Calculated properties

- pentaniobium trisilicide in Fmmm: DFT (LDA) density of states within about 0.4 eV of the Fermi level 0.434 states/eV per atom
- calcium platinum silicide (Ca3Pt4Si2) in C2/m, As_{Si} center, on 1 of 6 sublattice sites: TM density of states within about 0.4 eV of the Fermi level 0.463 states/eV per atom
- TaV2Si6 in C222, neutral Ta vacancy, 36-atom cell: optB88-vdW density of states within about 0.4 eV of the Fermi level 0.391 states/eV per atom
- Ru-Ga compound RuGa in P4/mmm, -1.5% biaxial strain in the (001) plane: DFT-PBEsol density of states within about 0.4 eV of the Fermi level 0.817 states/eV per atom
- calcium rhodium phosphide (Ca2Rh3P) in R-3m: r²SCAN+rVV10 density of states within about 0.4 eV of the Fermi level 0.457 states/eV per atom
- Mg-Ir-Pt-In compound Mg3Ir2PtIn3 in P-62m: r²SCAN+SOC density of states within about 0.4 eV of the Fermi level 0.410 states/eV per atom
- lanthanum osmium gallium carbide (LaOs2Ga2C) in P4/mmm: r²SCAN+SOC density of states within about 0.4 eV of the Fermi level 0.469 states/eV per atom
- Ti-Mo-Mn compound TiMoMn4 in F-43m: DFT-PBEsol density of states within about 0.4 eV of the Fermi level 1.432 states/eV per atom